Simulation summary

HSE03 gives TaSiP (P4/nmm, tetragonal) a density of states within about 0.2 eV of the Fermi energy of 0.185 states/eV per atom, a G_Hill of 130.7 GPa, a modulus of elasticity (Hill average) of 319.4 GPa, an elastic modulus C11 of 345.5 GPa, an elastic modulus C12 of 109.1 GPa and an elastic modulus C13 of 90.76 GPa.